Computed values

| crystal | symmetry | case | functional | remark | result |
|---|---|---|---|---|---|
| ZnGaInO4 | P2/m, No. 10 | Au replacing Ga, Ga and Zn ordered in rows, charge -1, spin 1/2, about Cs symmetry, nucleus: In with 6 O at 2.15 to 2.22 Å, 3.64 Å from the atom with the most spin, mean of 2 alike | DD-PBE0 on HSE06 geometries | the isotropic part lacks core polarization | isotropic hyperfine coupling constant a_iso for ¹¹⁵In -4.11 MHz; axial component of the ¹¹⁵In hyperfine tensor, (A∥ − a_iso)/2 0.59 MHz |
| near-interface V_Ga, fully strained (pseudomorphic) Al0.5Ga0.5N on GaN(0001) | - | 6.2 Å into GaN from interface 1, Ga-face GaN (0001) / Al0.5Ga0.5N, 4-fold N coordination | HSE06 | one site in one model; the defect moves or rebonds away from this site | net magnetic moment (spin only) in charge state +3 0.00 μB; d_min(N–N) across the vacancy, q = +3 1.53 Å |
| Cu3Sn | Pmmn | (100) surface, D0a structure, axes b < c < a, 16.4 Å slab, relaxed in the 1×1 cell, cut between atomic planes 1.35 Å apart, with Cu and Sn outermost on one side and Cu on the other, on the side cut with Cu and Sn outermost, for the Cu atom 1.45 Å below the outermost atom | r2SCAN | - | vertical shift from the bulk lattice site (positive towards the vacuum) 0.03 Å; lateral displacement relative to the bulk-terminated position 0.06 Å; Bader effective charge Q -0.11 e; closest Cu–Cu separation 2.575 Å |
| CH3CH(CH3)CH(CH3)CH3 adsorbed on Al/Ru-terminated RuAl(110) | - | - | optB88-vdW//rev-vdW-DF2 | the same calculation in rev-vdW-DF2 missed its lab check | chemisorption or physisorption energy (negative if bound) -0.87 eV; ΔE_form (ref. CH4(g) and H2(g)) 2.31 eV |
| gaseous Te(NH2)(OtBu)⁻ | - | doublet, anion of: amido(tert-butoxo)tellurium | ωB97X-D3(BJ) | - | distance between Te and N 2.158 Å; distance between Te and O 2.226 Å; N–Te–O interatomic angle 158 ° |
| fluorinated α-Al2O3(0001) with 10.2×10¹⁴ F/cm² | - | reaction Al* + 3 F* + 2 CH3SH(g) → Al vacancy + AlF(SCH3)2(g) + 2 HF(g) at a top Al atom (originally bonded to 3 F and 3 O), reconstructed surface, 1.37 nm² cell | HSE06-D3(BJ)//r2SCAN+rVV10 | r2SCAN+rVV10 missed its lab check on which materials etch; the surface has many rebuilt forms, and lower ones may exist | total reaction energy per atom removed 5.86 eV |
| single B atom on a pristine freestanding 1H-WSe2 monolayer | - | at its deepest site | r2SCAN+rVV10 | a lower site may be missing | d_⊥ from the sheet midplane 0.00 Å; net Bader charge of boron -0.09 e; magnetic moment in the PAW sphere of B 0.06 μB; nearest-neighbor distance from guest B to sheet W 2.05 Å; largest sheet-atom displacement 0.37 Å; net magnetic moment 1 μB |
| SiH3N(CH3)2 + SiF4 → SiH2FN(CH3)2 + SiHF3 TS (ligand exchange, gas phase) | - | singlet-state reaction | ωB97X-D3(BJ) | - | Si-H distance (forming bond) 1.58 Å; Mayer's bond order for the nascent silicon-hydrogen bond 0.56 |
| a-In–Ga–Zn–O with cation ratio In:Ga:Zn = 1:1:2 | - | H atom (neighbours Ga at 1.69 Å (which has 3 O), Zn at 1.85 Å (3 O), Zn at 1.92 Å (3 O); nearest O at 2.55 and 2.73 Å) at an O vacancy with one H 3.4 Å away (charge 0; as H on metal; the missing O was bonded to 1 Ga and 3 Zn; the metals nearest to the vacant site are Zn at 1.8 Å, Ga at 1.8 Å, Zn at 2.9 Å, Zn at 3.4 Å and Zn at 3.4 Å) | r2SCAN | a learned potential made the glass; this form is never the stable one in HSE06 | spin-up minus spin-down s-electron count in the atomic PAW sphere 0.001 electrons |
| 8-formula-unit perovskite SrZrO3 cell containing 1 Mg and 2 Ta in place of Zr atoms | - | lowest-energy configuration found, zero stress, SG P-1, pseudocubic a ≤ b ≤ c, single-domain, 0 K, strain held fixed | r2SCAN+rVV10 with PBEsol's Born charges and ε∞ | this method missed its lab check | lowest principal static k-value 32.0; intermediate principal value of the static permittivity tensor 34.3; maximum static dielectric eigenvalue ε_max 46.1 |
| an interstitial N2 molecule in amorphous In-Zn oxide (In:Zn = 1:5) | - | at a site beside a void where it rests at charge 0 as an N2 molecule, with N bonded to no metal, and N bonded to no metal, Fermi level at the conduction band minimum, against N2 gas | HSE06 | a learned potential made the glass; not checked against measurements; without dispersion; one site in one model; includes a lasting rearrangement of the glass | E_f (q = 0) 1.92 eV |
| a free-standing (100) film of 6 cation layers cut from rutile (P42/mnm) TiO2 | - | 2×2 cell, with 1 × (3 O replaced by 2 N) on each face per 54 Å² cell | r2SCAN+rVV10 | not checked against measurements | average nearest-neighbour bond length in cation plane 1 starting from the higher-vacuum-level face 1.867 Å; average nearest-neighbour bond length in cation plane 2 starting from the higher-vacuum-level face 1.933 Å; average nearest-neighbour bond length in cation plane 3 starting from the higher-vacuum-level face 1.949 Å; average nearest-neighbour bond length in cation plane 4 starting from the higher-vacuum-level face 1.942 Å; average nearest-neighbour bond length in cation plane 5 starting from the higher-vacuum-level face 1.936 Å; average nearest-neighbour bond length in cation plane 6 starting from the higher-vacuum-level face 1.865 Å |
| beta-Si3N4 | P6_3/m, No. 176 | Mg–Hf defect pair (Mg_Si–Hf_Si), total magnetic moment 1 μB for q = -1 and 0 μB for q = -2 | HSE06 | from an extrapolated curve; such barriers missed their lab check, and real ones can be far lower | classical thermal barrier for hole capture from the 1D configuration-coordinate model, starting charge state -2 0.26 eV |
| NbN | Fm-3m, No. 225 | strained along the (111) plane normal, no lateral cell relaxation | r2SCAN | in r2SCAN the structure is unstable, or nearly so, even before it's strained | strain energy at 36% tensile strain 1105.5 meV atom⁻¹; strain energy at 39% tensile strain 1262.9 meV atom⁻¹; strain energy at 42% tensile strain 1425.5 meV atom⁻¹; strain energy at 45% tensile strain 1591.9 meV atom⁻¹; strain energy at 48% tensile strain 1761.1 meV atom⁻¹; strain energy at 51% tensile strain 1932.0 meV atom⁻¹ |
| (C_O + F) near the a-SiO2/a-InGaZnO4 interface (model 2) | - | a-InGaZnO4 side of interface 1, d = 1.9 Å | r2SCAN | one site in one model; one charge is only metastable; the glass itself may hold the carrier; includes a wider rearrangement of the stack; its depth differs with its charge; the same calculation in HSE06 missed its lab check | (+3/+2) charge transition level above the VBM of amorphous InGaZnO4 2.31 eV |
| OsAl | Pm-3m | I trapped at a vacancy of Al, I next to 8 Os and 6 Al | r2SCAN+rVV10 on rescaled r2SCAN geometries | not checked against measurements; the lowest interstitial has a host atom off its site, which may take a high barrier to reach; the small cell strains the interstitial, raising its energy; the lone vacancy reconstructs, with one Os atom moved from its own site to a site of Al | interstitial I–vacancy binding energy without zero-point correction (positive = attractive) 8.94 eV; zero-point-corrected vacancy binding energy E_bind of interstitial I (ZPE from r2SCAN, positive when binding is favorable) 8.94 eV |
| In on As's site near the interface of HfO2 on In-terminated InAs(001) | - | 8.2 Å into the InAs from interface 1, the upper cation-terminated (001) face of InAs against HfO2, at a site bonded to 4 In | r2SCAN | one site in one model; includes a wider rearrangement of the stack; not converged with the cell's size; its depth differs with its charge; the same calculation in HSE06 missed its lab check | effective U for charge state +3 -0.13 eV |
| AlAu | P2_1/m, No. 11 | N at a vacancy of Au near Au on Al's site, replacing one 2e Al atom whose nearest neighbor is Au at 2.61 Å, cell with β = 92° | r2SCAN + defect scattering theory | not checked against measurements; less reliable, as a host atom has left its site; may depend on the cell's size | Δρ_0,avg/c in the dilute limit 37.3 μΩ cm per at.%; dρ_0,a/dc (c → 0) 53.9 μΩ cm per at.%; dρ_0,b/dc (c → 0) 35.6 μΩ cm per at.%; out-of-plane (c-axis) residual resistivity per at.%, dilute limit 22.4 μΩ cm per at.% |
| α-cristobalite SiO2(101) with 4.9 single silanols per nm² | - | reaction O-H* + CoCp(CO)2 → O-Co(CO)2* + CpH (first ligand exchange), 1.63 nm² cell | ωB97M-V//r2SCAN+rVV10 | r2SCAN+rVV10 missed its lab check on barriers; a spin crossing wasn't calculated | activation barrier from the adsorbed state 1.84 eV; apparent activation energy (TS relative to the separated reactants) 1.09 eV; barrier for the back reaction of the adsorbed products 0.61 eV; overall reaction barrier, maximum energy rise from any state to a subsequent state, including product desorption 1.84 eV |
| Nb adatom on θ-TaN(0001) with 1 ML NH at the next N sites | - | - | transition-state theory on r2SCAN+rVV10 | this method missed its lab check on barriers; the adatom is metastable, as it's lower once it enters or rearranges the surface; it has partly or wholly broken a bond of the surface; the program warned about an electronic state; the slab's magnetism may be an artefact; an idealized termination; the prefactor is assumed, and may be tenfold off | rate constant k_hop(25 °C) per path, easiest direction 8.3e-23 s⁻¹; rate constant k_hop(100 °C) per path, easiest direction 1.1e-15 s⁻¹; rate constant k_hop(250 °C) per path, easiest direction 1.5e-07 s⁻¹; rate constant k_hop(400 °C) per path, easiest direction 0.0050 s⁻¹ |
| aqueous conversion of [Nb(O2)3(H2O)2]⁻ (roughly dodecahedral, singlet, ligand bound by 6 O) to [Nb(O2)3(H2O)]⁻ (capped octahedral, singlet, ligand bound by 6 O) | - | balanced by liquid water; ligand, in any protonation state: peroxide | PBE0-D3(BJ)/SMD//B3LYP-D4 with no outer waters | not checked against measurements | standard Gibbs energy difference (products − reactants) at 25 °C -15.0 kJ/mol |
| a-In–Ga–Zn–O with cation ratio In:Ga:Zn = 5:1:6 | - | Ga atom (bonded to 4 O; 2.55 Å from the defect) at interstitial H (charge +1; as a hydroxyl; nearest metals Zn at 2.4 Å, Ga at 2.5 Å, In at 2.7 Å, In at 2.7 Å and In at 3.0 Å) | r2SCAN | not checked against measurements; a learned potential made the glass; includes a lasting rearrangement of the glass; without the cell's charged background, about 0.2 eV higher per unit of positive charge; with the core hole its sign may differ | initial-state chemical shift of the Ga 1s binding energy from its mean in the defect-free film -0.01 eV; initial-state Ga 1s core-level shift (CLS) from the same atom's binding energy in the pristine structure 0.01 eV |
| the gas-phase dissociative ionization e⁻ + NbF3Cl2 → NbF2Cl2 + F⁺ + 2 e⁻ | - | - | CCSD(T)//ωB97X-D3(BJ) | not checked against measurements | thermochemical onset at 0 K 22.23 eV |
| SiF3CH3 adsorbed on Si-terminated Mo5Si3(110) | - | - | detailed balance with unit sticking on optB88-vdW//rev-vdW-DF2 | the same calculation in rev-vdW-DF2 missed its lab check on binding energies | log10(k_d/s⁻¹) for desorption at 200 °C 11.7; log10(k_d/s⁻¹) for desorption at 300 °C 12.3; log10(k_d/s⁻¹) for desorption at 400 °C 12.6 |